Computed values

With r2SCAN+rVV10, we obtain for wurtzite ZnO with Y on 8.33% of the cation sites and compensating vacancies on 4.17% of the cation sites (stress-free, one quasi-random Zn42Y4O48 cell) a unit-cell volume per cation site of 23.67 Å3, a c/a axial ratio of 1.619 and an average internal cell parameter u, in units of c of 0.3765.